Formula & Symmetry & Case & Theory & Remark & Result \\
\hline
La4SbTe7 & No. 115 & Vac_{La}^0 defect (next to 9 Te), vs. pure elements, 24 atoms/cell & DFT (PBEsol) & - & E_f 5.58 eV \\
In3Ga2P3Sb2 & No. 22 & - & PET-OMat-S (machine-learned potential) & - & average volume per atom 27.8 Å³ per atom \\
BaPtZn & P63/mmc & (11-20) surface, 8.8 Å film & DFT (PBEsol) & - & WF 2.92 eV \\
PbClI & P4/nmm & (100) surface, 11.8 Å film & mBEEF & - & EA 4.11 eV \\
Mg4Sc3TiRh4Pt4 & No. 111 & - & DFT (PBEsol) & - & formation enthalpy -0.88 eV atom⁻¹ \\
Co5GeSi4 (101) surface & No. 83 & d_slab = 9.7 Å & BEEF-vdW & - & WF 4.91 eV \\
SiGeC2 & No. 31 & - & GFN1-xTB (tight binding) & - & longitudinal sound speed in the polycrystalline material 8.575 km/s; polycrystalline transverse sound velocity 4.879 km/s; Debye temperature from elastic constants 697.9 K \\
Au7AgIn6Sn2 & No. 25 & Bi_{Sn} defect (next to 2 Ag and 5 Au), substitution level 1/4 & r2SCAN meta-GGA & doubtful & ΔE_sub 0.26 eV \\
lead titanium oxide (010) surface & No. 12 & d_slab = 3.8 Å & r2SCAN meta-GGA & - & average nearest-neighbour interatomic distance 1.918 angstrom; separation of the film's two opposite outermost atomic planes 2.904 angstrom; smallest interatomic separation 1.822 angstrom \\
KSO4 & P-1 & P substituting for O (site 4 of 4), 1 in 16 & DFT-LDA & - & net spin magnetisation per cell 1 μB; max. atomic spin moment m_s 0.337 μB \\
Cr3Pt2Au3 & Cmmm & - & r2SCAN meta-GGA & not the ground state & ρ_calc 14.70 g/cm³; average nearest-neighbour interatomic distance 2.765 angstrom; length of lattice vector a 7.608 angstrom; b 8.217 angstrom; lattice parameter c 4.110 angstrom; mean separation ⟨d⟩ between platinum and its 12 closest neighbors 2.837 angstrom \\
Ti5Pd (100) surface & No. 65 & d_slab = 4.4 Å & SG4 & - & theoretical energy gap 0.00 eV \\
FePb2C6N6 & P-3 & sheet, 1 layer & TASK & doubtful & theoretical smallest direct gap 4.613 eV \\
TiRuSi (010) surface & No. 62 & d_slab = 3.9 Å & r2SCAN meta-GGA & - & average nearest-neighbour interatomic distance 2.444 angstrom; separation of the film's two opposite outermost atomic planes 2.119 angstrom; smallest interatomic separation 2.442 angstrom \\
rock salt strontia & No. 225 & In_{Sr} defect, substitution level 1/16 & mBJ & doubtful & net spin magnetisation per cell 1 μB; max. atomic spin moment m_s 0.449 μB \\
Al2B4N3P3 & C222 & neutral P vacancy (next to 4 B), 48-atom cell, from the pure elements & revTPSS & doubtful: it includes the strain energy of another functional's geometry & E_f 2.39 eV \\